DFT results

Task: estimate the r2SCAN+rVV10 result for a C atom (in C6H15HfN2; bonded to 2 H, N and C) of the adsorbed product of the step O-Hf(NEtMe)3* → O-Hf(NEtMe)(NMeCHMe)* + HNEtMe (earlier: Hf(NEtMe)4 binds at O-H and loses NEtMe as HNEtMe) on α-cristobalite SiO2(101) with 4.9 single silanols per nm² (coverage 0.61 per nm²) (remark: the product may have lower forms).
Answer: minimum bond distance r_min(C–H) 1.09 Å, d_max(C–H) 1.10 Å, interatomic distance between bonded C and N atoms 1.47 Å, C-C bond distance 1.52 Å and vertical distance above the highest heavy atom of the adsorbate-free surface 2.9 Å

Q: What does r2SCAN+rVV10 give for a C atom (bonded to 2 H and C, and to 2 Mo of the surface) of intact adsorbed C2H4 on bare Mo(110) (coverage 0.89 per nm²) (remark: at best metastable, as a reacted form is lower)?
A: The minimum bond distance r_min(C–H) is 1.09 Å, the d_max(C–H) is 1.12 Å, the C-C bond distance is 1.50 Å, the shortest C(adsorbate)–Mo(surface) bond length is 2.18 Å, the longest C–Mo bond length to the surface is 2.47 Å and the vertical distance above the highest heavy atom of the adsorbate-free surface is 1.9 Å.